Crystal, Space group, Method, Volume [A^3/atom]
ordered Rb0.25K0.75Br, "Cmmm, No. 65", r2SCAN+rVV10, 36